DFT results

We ran CCSD(T)//ωB97X-D3(BJ) on the gas-phase dissociative ionization e⁻ + SeH(vinyl) → SeH⁺ + C2H3 + 2 e⁻ (remark: not checked against measurements) and found that its thermochemical reaction threshold ΔE(0 K) is 12.82 eV.